Simulation summary

When the (012) twinning boundary of C54 TiSi2 (axis convention a < b < c) is calculated with LAK + Landauer transport (remark: the same calculation in r2SCAN missed its lab check on pure metals' clean boundaries), the areal resistance is 2.47 fΩ m², the mean electron reflectance is 59.2 % and the conductance per area from the Landauer formula is 0.2399 ×10¹⁵ S/m². When a vacancy of O next to a vacancy of O in monoclinic ZrO2 in P21/c (charge -1, spin 1/2, on the O site with 4 Zr at a mean 2.21 Å and the O site with 4 Zr at a mean 2.21 Å, about Ci symmetry) is calculated with PBEsol on HSE06 geometries, the total spin-up minus spin-down population of the O atoms is 0.24 electrons and the total spin-up minus spin-down population of the Zr atoms is 0.76 electrons. We ran r2SCAN on interstitial H in amorphous In-Ga oxide (In:Ga = 3:1) (charge +1, as a hydroxyl whose O is bonded to Ga at 1.87 Å, In at 2.16 Å, with the next O 1.79 Å from H) (remark: a learned potential made the glass; this method's wavenumbers just missed their lab check) and found that its ν_O-H (harmonic) is 3256 cm-1, its oxygen–hydrogen bond length is 0.990 Å and its Bader charge of H is 0.62 e. When wurtzite Al0.83Sc0.17N doped with O (12.5% of anion sites), charge-compensated by cation vacancies (4.17% of cation sites) (zero pressure, one Al38Sc8N42O6 SQS) is calculated with PBEsol (remark: the same calculation in r2SCAN+rVV10 missed its lab check), the ion-clamped dielectric constant perpendicular to c is 4.72 and the ε∞ parallel to c is 4.99. We ran r2SCAN on α-Ta2C in P-3m1 (r2SCAN structure) and found that its ballistic-limit conductance per cross-sectional area, current crossing the (0001) plane is 0.367 ×10¹⁵ S/m², its ballistic-limit conductance per cross-sectional area, current crossing the (10-10) plane is 0.331 ×10¹⁵ S/m², its ballistic-limit conductance per cross-sectional area, current crossing the (11-20) plane is 0.328 ×10¹⁵ S/m² and its ballistic-limit conductance per cross-sectional area, current crossing the (10-11) plane is 0.347 ×10¹⁵ S/m². We ran ωB97M(2)//PBE0-D3(BJ) on the gas-phase reaction TiCp2HCl → TiCp2 + HCl (remark: not checked against measurements) and found that its ΔrH(298 K) is 217.0 kJ mol⁻¹. When an O atom (neighbours Ga at 1.82 Å (which has 3 O), Zn at 2.05 Å (4 O), Zn at 2.15 Å (4 O), In at 2.53 Å (5 O); 2.06 Å from the defect) at an O vacancy (charge +1; the missing O was bonded to 2 Ga and 1 Zn; nearest metals Ga at 1.6 Å, Ga at 1.8 Å, Zn at 2.0 Å, Zn at 3.1 Å and Ga at 3.7 Å) in low-density amorphous InGaZnO4 (5.24 g/cm³) is calculated with HSE06 on r2SCAN geometries (remark: a learned potential made the glass; this form is never the stable one in HSE06), the s-orbital spin population in the atom's PAW sphere is 0.005 electrons and the p-orbital spin population in the atom's PAW sphere is 0.080 electrons. We ran PBEsol on Si on Y's site paired with one Y vacancy in YSi in Cmcm (remark: the same calculation in r2SCAN missed its lab check on diffusion in compounds) and found that its effective energy of formation of the defect at 300 °C, stoichiometric crystal is 4.49 eV. We ran rev-vdW-DF2 on NO adlayer on Al-terminated Al3Ti(110) (1.4 nm² surface supercell) (remark: the surface itself rearranges; at best metastable in rev-vdW-DF2) and found that its work function at a coverage of 2.9 per nm² is 4.41 eV and its work function at a coverage of 5.7 per nm² is 5.26 eV. When gaseous Mo(CO)3(NH3) (name: amminetricarbonylmolybdenum) is calculated with ωB97X-D3(BJ), the ZPE correction is 1.741 eV. When the reaction Si-N + H2O → Si-OH + H-N of one molecule with one Si-N bond in hydrogenated a-SiCN containing 39 atom % H (Si36N22C28H54 supercell) (at one 1.75 Å bond picked for a low transition state, with the attacked Si bonded to 1 H and 3 N, and the leaving N to 3 Si at angles of 113° and 122° to the bond, before the molecule comes) is calculated with r2SCAN+rVV10 (remark: the glass is a bond-switching model), the Bader charge on the attacked Si atom is 2.98 e and the atoms-in-molecules (AIM) net charge of the leaving nitrogen is -2.31 e. When trimethylaluminum, Al(CH3)3, on Si(111) with a single F atop each top-layer Si (molecular adsorption, coverage 0.87 nm⁻²) is calculated with RPBE-D3//r2SCAN+rVV10 (remark: not checked against measurements; an idealized termination), the ΔE_ads relative to ½ Al2(CH3)6(g) is 0.12 eV.